Sn4Ca (I4/mmm) was studied in HSE, where its calculated Eg equals 0.00 eV.